First-principles data

At the ωB97X-D3(BJ) level, GaH(CH3)2 + BH3 → GaH2(CH3) + BH2CH3 (gas-phase ligand exchange) shows a distance between the Ga and C atoms of the reacting bond in the first reactant of 1.97 Å, a Mayer bond order of the reacting Ga-C bond in the first reactant of 1.03, a Hirshfeld charge of Ga in the first reactant of 0.47 e, a separation between the B and H atoms of the second reactant's reacting bond of 1.20 Å, a B-H Mayer BO (reacting bond, reactant 2) of 0.98 and a q_Hirshfeld(B) in reactant 2 of 0.18 e.